We ran DFT-r2SCAN on BaCaLaBiO6 (space group P4_2/nnm, tetragonal) and found that its me* (∥ ab) is 0.76 m_0 and its electron effective mass along c is 0.97 m_0.
We ran DFT-r2SCAN on Ca2TiPt4Ge3 (space group P-4m2, tetragonal) and found that its 3d-projected electron count per Ti site in the occupied bands is 2.9, its centroid of the occupied Ti 3d PDOS (EF = 0) is -2.27 eV, its 5d-projected electron count per Pt site in the occupied bands is 9.0, its centroid of the occupied Pt 5d PDOS (EF = 0) is -4.07 eV, its 4s-projected electron count per Ge site in the occupied bands is 1.5 and its centroid of the occupied Ge 4s PDOS (EF = 0) is -9.36 eV.
When CeNi5Si2 (space group Immm, orthorhombic) is calculated with DFT-r2SCAN, the 5d-projected electron count per Ce site in the occupied bands is 2.6, the centroid of the occupied Ce 5d PDOS (EF = 0) is -2.89 eV, the 4f-projected electron count per Ce site in the occupied bands is 1.1, the centroid of the occupied Ce 4f PDOS (EF = 0) is -0.66 eV, the 3d-projected electron count per Ni site in the occupied bands is 8.9 and the centroid of the occupied Ni 3d PDOS (EF = 0) is -2.28 eV.
We ran r2SCAN+rVV10 on C6H9BrINO (space group P21/c) and found that its average QTAIM charge of C is 0.00 e, its average QTAIM charge of H is 0.33 e, its average QTAIM charge of O is -1.23 e, its average QTAIM charge of N is -1.21 e, its average QTAIM charge of I is 0.14 e and its average QTAIM charge of Br is -0.71 e.
When YPtAl11 (space group C2/m, monoclinic) is calculated with DFT-r2SCAN, the imaginary part of the interband dielectric function at 0.5 eV is 184, the imaginary part of the interband dielectric function at 0.75 eV is 112, the imaginary part of the interband dielectric function at 1 eV is 77, the imaginary part of the interband dielectric function at 1.25 eV is 60, the imaginary part of the interband dielectric function at 1.5 eV is 47 and the imaginary part of the interband dielectric function at 2 eV is 28.
When Ti3SBr6Cl (space group P3m1) is calculated with r2SCAN+U+rVV10 shifted to the HSE06 gap, the long-wavelength limit of the optical refractive index n∞ is 2.18, the ε∞ is 4.76, the RI at 589 nm is 2.34, the Δn(λ → ∞) is 0.154, the birefringence at 589 nm is 0.271 and the optical absorption edge at 1 μm⁻¹ (direct transitions only) is 2.37 eV.
We ran DFT-r2SCAN on Mn2CoGaN (space group C2/m) and found that its 3d-projected electron count per Mn site in the occupied bands is 5.6, its centroid of the occupied Mn 3d PDOS (EF = 0) is -2.91 eV, its 3d-projected electron count per Co site in the occupied bands is 7.8, its centroid of the occupied Co 3d PDOS (EF = 0) is -2.10 eV, its 4s-projected electron count per Ga site in the occupied bands is 1.4 and its centroid of the occupied Ga 4s PDOS (EF = 0) is -7.35 eV.
When SrCdBi2 (space group I4/mmm) is calculated with r2SCAN+rVV10, the single-crystal elastic constant C11 is 87.5 GPa, the single-crystal elastic constant C12 is 29.0 GPa, the single-crystal elastic constant C13 is 20.9 GPa, the single-crystal elastic constant C33 is 43.9 GPa, the single-crystal elastic constant C44 is 21.0 GPa and the single-crystal elastic constant C66 is 32.7 GPa.
We ran r2SCAN+SOC on C14H24O2 (space group P2_1, monoclinic) and found that its valence-band spin splitting is 1 meV and its SOC-induced conduction-band spin splitting is 0.00 meV.
When HfIrPt (space group Cmcm) is calculated with DFT-r2SCAN, the imaginary part of the interband dielectric function at 3 eV is 20 and the imaginary part of the interband dielectric function at 5 eV is 15.
When Cs2HgI4 (space group P2_1/m, monoclinic) is calculated with r2SCAN+rVV10, the modulus of elasticity in shear is 4.0 GPa, the modulus of elasticity in tension is 10.6 GPa, the Poisson's ratio (μ) is 0.34, the ρ is 4.90 g/cm³, the K is 10.6 GPa and the AU is 4.6.
When Pb3Se2At2 (space group C2/m, monoclinic) is calculated with r2SCAN shifted to the HSE06 gap+SOC, the calculated absorption onset energy minus bandgap is 0.10 eV, the optical absorption edge at 10 μm⁻¹ (direct transitions only) is 1.52 eV, the linear absorption coefficient (direct transitions, 589 nm) is 37 per μm and the η_max of an ideal 0.5 μm thick solar cell (direct transitions only) is 23.9 %.
When SrMgZn10 (space group Pmmm, orthorhombic) is calculated with DFT-r2SCAN, the bare Drude plasma energy is 5.73 eV, the lowest of the three principal unscreened plasma energies is 5.18 eV, the ħω of the lowest plasmon is 11.47 eV, the LSPR quality factor −ε′/ε″ (λ = 633 nm) is 0.42, the total solar absorptance of an opaque surface is 27 % and the light transmittance τv of a 10 nm layer is 15 %.
We ran DFT-r2SCAN on Hf3Fe2Ir (space group P4/mmm, tetragonal) and found that its absorption cross section per unit volume of a small sphere in water from 400 to 700 nm is 12 μm²/μm³ and its absorption cross section per unit volume of a small sphere in water from 700 to 1350 nm is 5.7 μm²/μm³.
We ran r2SCAN shifted to the HSE06 gap on Rb2KRhF6 (space group Fm-3m, cubic) and found that its optical absorption edge at 10 μm⁻¹ (direct transitions only) is 8.25 eV, its linear absorption coefficient (direct transitions, 589 nm) is 0.00 per μm and its η_max of an ideal 0.5 μm thick solar cell (direct transitions only) is 0.0 %.
When La8Ir3PTe4 (space group R-3m, rhombohedral) is calculated with r2SCAN+rVV10, the L* value is 69, the colour parameter a* is -2, the b* coordinate in CIELAB colour space is -7 and the C* (CIELAB color) is 7.
When CsH3As4O12 (space group P1, triclinic) is calculated with DFT-r2SCAN, the minimum hydrogen–oxygen bond distance d_min is 0.98 Å, the minimum arsenic–oxygen bond distance d_min is 1.64 Å and the minimum cesium–oxygen bond distance d_min is 3.07 Å.
We ran DFT-r2SCAN on La2Pd4GeSb3 (space group P-4m2, tetragonal) and found that its product of resistivity and electron mean free path along the least favourable axis is 39.7 ×10⁻¹⁶ Ω m².
We ran DFT-r2SCAN on Ba3Mg7Ge4 (space group C2/m) and found that its density of states at the Fermi energy is 0.32 per eV per atom.
We ran DFT-r2SCAN on Mn2Rh3Ir3 (space group Pmmm, orthorhombic) and found that its density of states at the Fermi energy is 0.94 per eV per atom.
When C14H12N2O5S (space group P2_1, monoclinic) is calculated with r2SCAN+rVV10 shifted to the HSE06 gap, the optical absorption edge at 1 μm⁻¹ (direct transitions only) is 3.35 eV, the calculated absorption onset energy minus bandgap is 0.00 eV, the optical absorption edge at 10 μm⁻¹ (direct transitions only) is 4.01 eV, the linear absorption coefficient (direct transitions, 589 nm) is 0.00 per μm and the η_max of an ideal 0.5 μm thick solar cell (direct transitions only) is 1.3 %.
When BaPuS3 (space group Pnma, orthorhombic) is calculated with r2SCAN+rVV10, the 5p-projected electron count per Ba site in the occupied bands is 6.0, the barium 5p band centre (filled states only, valence band top at zero) is -12.23 eV, the 6d-projected electron count per Pu site in the occupied bands is 2.5, the 5f-projected electron count per Pu site in the occupied bands is 5.1, the plutonium 5f band centre (filled states only, valence band top at zero) is -1.38 eV and the 3p-projected electron count per S site in the occupied bands is 4.7.
We ran r2SCAN+rVV10 shifted to the HSE06 gap on Li3Pb2PaSe6 (space group C2/m, monoclinic) and found that its long-wavelength limit of the optical refractive index n∞ is 2.75, its ε∞ is 7.57, its RI at 589 nm is 3.03, its Δn(λ → ∞) is 0.169, its birefringence at 589 nm is 0.241 and its optical absorption edge at 1 μm⁻¹ (direct transitions only) is 2.54 eV.
We ran DFT-r2SCAN on Ba3Ga8 (space group Immm, orthorhombic) and found that its total magnetic moment per atom is 0.00 μ_B/atom.
We ran DFT-r2SCAN on YMg14Ni (space group Amm2) and found that its volume per atom is 22.2 Å³/atom.
We ran DFT-r2SCAN on CuRhSiS4 (space group Imma, orthorhombic) and found that its bandgap pressure coefficient αP is 8.8 meV/GPa, its calculated slope of Eg versus the natural logarithm of volume is -1.01 eV, its calculated hydrostatic deformation potential of the lowest direct gap (dE/d ln V) is -0.17 eV and its K is 115 GPa.
We ran r2SCAN+SOC on HfSn(BO3)2 (space group R-3, rhombohedral) and found that its valence-band spin splitting is 0.00 meV, its valence-band spin-splitting coefficient α is 0.00 eV Å, its SOC-induced conduction-band spin splitting is 0.00 meV and its conduction band spin splitting parameter αc is 0.00 eV Å.
When Mg2NiGa2 (space group C2/m) is calculated with DFT-r2SCAN, the calculated energy gap is 0.00 eV.
When Sr2Au4Ge3Sb (space group P-4m2) is calculated with DFT-r2SCAN, the average QTAIM charge of Sr is 1.46 e, the average QTAIM charge of Au is -0.82 e, the average QTAIM charge of Ge is 0.10 e and the average QTAIM charge of Sb is 0.08 e.
When Sm3CBr5 (space group P-1) is calculated with DFT-HSE06 (remark: 4f levels left out), the calculated minimum direct band gap is 0.93 eV.
When Mn2P5O15 (space group P2/c, monoclinic) is calculated with r2SCAN+U, the average QTAIM charge of Mn is 1.85 e, the average QTAIM charge of P is 3.89 e and the average QTAIM charge of O is -1.54 e.
We ran DFT-r2SCAN on YAu2Ga3 (space group C2/m, monoclinic) and found that its absorption cross section per unit volume of a small sphere in water from 400 to 700 nm is 13 μm²/μm³ and its absorption cross section per unit volume of a small sphere in water from 700 to 1350 nm is 4.7 μm²/μm³.